Calculated properties

crystal & system & theory & remark & ⁶⁷Zn NQCC (C_Q) [MHz] & EFG asymmetry parameter η \\
\hline
amorphous InGaZnO4 with a low mass density of 4.75 g cm⁻³ & Zn atom (bonded to 4 O; 2.47 Å from the defect) at interstitial H (charge +1; as a hydroxyl; nearest metals Zn at 2.5 Å, Ga at 2.6 Å, Zn at 2.6 Å, In at 2.6 Å and In at 2.8 Å) & DFT (r2SCAN) & such values missed their lab check; a learned potential made the glass & 26.5 & 0.21 \\